| Crystal | Space group | Case | Method | Remark | Result |
|---|---|---|---|---|---|
| Hf4Ni3P8 | P-4m2 | - | HSE | - | density of states within about 0.4 eV of the Fermi level 0.241 states/eV per atom; shear modulus (Hill average) 83.82 GPa; Young's modulus (Hill average) 215.3 GPa; elastic constant C11 267.3 GPa; elastic constant C12 101.1 GPa; elastic constant C13 131.1 GPa |
| Pt3S5Te | Cm | nanosheet, thickness 1 layer | rVV10 | doubtful | ionization potential 5.47 eV |
| MgC2 (magnesium acetylide) | P42/mnm | (110)-oriented surface, 13.9 Å thick | r²SCAN | - | surface energy 0.80 J/m2 |
| Fe3Al (triiron aluminide) | P4/mmm | cobalt dopant on an iron site (next to 4 Al and 10 Fe), 1 of 24 replaced | r²SCAN | - | density of states within about 0.4 eV of the Fermi level 0.531 states/eV per atom; spin polarisation near the Fermi level -35.05 %; net spin moment of the cell 58.32 μB; largest spin moment on one atom 2.802 μB |
| AuIn4Sb(11-20) slab | R-3m | 6.9 Å thick | r2SCAN+SOC | - | density of states within about 0.2 eV of the Fermi level 0.425 states/eV per atom |
| Ir2PdZn4 | I4/mmm | neutral Ir vacancy, 28-atom cell | r²SCAN | - | density of states within about 0.4 eV of the Fermi level 0.279 states/eV per atom |
| Na2PdS2 | Cmc21 | cadmium dopant on a sodium site (7-fold site), 1 of 12 replaced | r²SCAN | - | lattice constant a 3.569 Å; lattice constant b 10.29 Å; mean distance from the doped site to its 7 nearest neighbours 2.832 Å; change in volume per atom -0.771 % |
| CuGeNi2O6 | R3 | - | PET-OMat-S (machine-learned potential) | - | volume 9.8 Å³/atom |
| BrHK2O(100) slab | P21/m | 12.6 Å thick | r²SCAN | - | electron affinity 0.66 eV |
| BaCu2Si2Sr(11-20) slab | P-3m1 | 4.1 Å thick | GGA-PBEsol | - | density of states within about 0.2 eV of the Fermi level 1.022 states/eV per atom |
| Mg9In2Sn | P4/mmm | - | LDA | - | density of states within about 0.4 eV of the Fermi level 0.378 states/eV per atom |
| Ag3Pt | Pm-3m | - | MS-B86bl | - | density of states within about 0.4 eV of the Fermi level 0.371 states/eV per atom |